ordered Cd0.25Hg0.5Zn0.25S (I-42m, No. 121) was studied in optB88-vdW, where its me* equals 0.05 m0.
Within PBEsol, Sr4BiTe2Br (I4/mmm, No. 139) (remark: doubtful) is found to have a me* of 0.34 m0.
Within TASK, ordered Mg0.125Hg0.25Zn0.625Se (P3m1, No. 156) is found to have a me* of 0.16 m0.
Fr2SnCl4 (I4/mmm, No. 139) was studied in rMS-RPBEl, where its me* equals 0.33 m0.
MgZn4O5 (I-4m2) was studied in PBEsol, where its me* equals 0.18 m0.
Within r2SCAN+D3(BJ), AlIn3O4Cl4 (Fmm2) is found to have a me* of 0.37 m0.
Within r2SCAN+D3(BJ)-ATM, K2CaHfS4 (P2/m, No. 10) is found to have a me* of 0.58 m0.
Within r2SCAN, ordered BaTe0.2Se0.8 (Immm, No. 71) (remark: doubtful) is found to have a me* of 0.42 m0.